compound  symmetry  system  functional  remark  result
FO3SeY  No. 11  H interstitial (H_i)  DD-RSH-CAM  -  transition level above valence band (+1/0) 4.11 eV; transition level below conduction band (+1/0) 3.55 eV; transition level above valence band (0/-1) 4.59 eV; transition level below conduction band (0/-1) 3.08 eV
rutile ZnF2  P42/mnm  Al on Zn's site  r²SCAN with HSE06 band edges  -  transition level above valence band (+1/0) 6.04 eV; transition level below conduction band (+1/0) 0.11 eV
CuScSe3Sr  No. 11  La incorporated on the Sr sublattice (La_Sr)  HSE06  -  transition level above valence band (+1/0) 1.27 eV; transition level below conduction band (+1/0) 0.03 eV
baddeleyite-type hafnium oxide  -  Sc incorporated on the Hf sublattice (Sc_Hf)  HSE06  further charges may be stable  transition level above valence band (+2/+1) 0.30 eV; transition level below conduction band (+2/+1) 5.42 eV; transition level above valence band (+1/-1) 0.85 eV; transition level below conduction band (+1/-1) 4.86 eV
Al2Ca4O11Si2  No. 5  H interstitial (H_i)  r²SCAN with HSE06 band edges  -  transition level above valence band (+1/-1) 3.83 eV; transition level below conduction band (+1/-1) 2.74 eV
cadmium telluromolybdate (CdMoTeO6)  No. 113  H interstitial (H_i)  HSE06  -  transition level above valence band (+1/0) 2.93 eV; transition level below conduction band (+1/0) 1.39 eV
strontium thiocyanate (Sr(SCN)2)  No. 15  N on the S site (N_S)  HSE06  -  transition level above valence band (+1/0) 0.93 eV; transition level below conduction band (+1/0) 4.08 eV; transition level above valence band (0/-1) 1.73 eV; transition level below conduction band (0/-1) 3.27 eV
chalcopyrite magnesium silicon arsenide  -  Si on the Mg site (Si_Mg)  HSE06  -  transition level above valence band (+2/+1) 1.04 eV; transition level below conduction band (+2/+1) 0.77 eV; transition level above valence band (+1/0) 1.27 eV; transition level below conduction band (+1/0) 0.54 eV
zinc blende ZnS  -  Cl–vacancy defect pair (Cl_S–v_Zn)  r²SCAN  the host may rearrange around Cl_S–v_Zn(+1)  transition level above valence band (+1/-1) 0.13 eV
CsSe3TmZn  No. 63  Zn on the Tm site (Zn_Tm)  r²SCAN+rVV10 with HSE06 band edges  4f levels left out  transition level above valence band (0/-1) 0.84 eV; transition level below conduction band (0/-1) 2.22 eV
holmium tantalate (HoTaO4)  No. 15  F incorporated on the O sublattice (F_O), frac. coords [0.16, 0.29, 0.66], Wyckoff symbol 8f  r²SCAN with HSE06 band edges  4f levels left out  transition level above valence band (+1/0) 4.39 eV; transition level below conduction band (+1/0) 1.33 eV
CuAu-ordered InGaP2  P-4m2  Ga vacancy  HSE06  -  transition level above valence band (+3/+1) 0.13 eV; transition level below conduction band (+3/+1) 1.64 eV; transition level above valence band (+1/-3) 1.12 eV; transition level below conduction band (+1/-3) 0.64 eV
Ba4N4Ti  No. 2  Ba interstitial (Ba_i)  HSE06  further charges may be stable  transition level above valence band (+2/+1) 0.97 eV; transition level below conduction band (+2/+1) 0.70 eV
silicon (Si)  -  Pt–S defect pair (Pt_Si–S_Si)  HSE06  -  transition level above valence band (+2/+1) 0.28 eV; transition level below conduction band (+2/+1) 0.86 eV; transition level above valence band (+1/0) 0.69 eV; transition level below conduction band (+1/0) 0.46 eV; transition level above valence band (0/-2) 1.03 eV; transition level below conduction band (0/-2) 0.12 eV
ZnTe  F-43m  Al on Zn's site  r²SCAN  at or just beyond a band edge in HSE06  transition level above valence band (+1/-1) 1.94 eV
Cd3SeS2  Fdd2  Se on Cd's site, site 16b at 0.01 0.08 0.5  DD-RSH-CAM  -  transition level above valence band (+2/+1) 0.64 eV; transition level below conduction band (+2/+1) 1.78 eV; transition level above valence band (+1/0) 0.92 eV; transition level below conduction band (+1/0) 1.51 eV; transition level above valence band (0/-1) 2.22 eV; transition level below conduction band (0/-1) 0.21 eV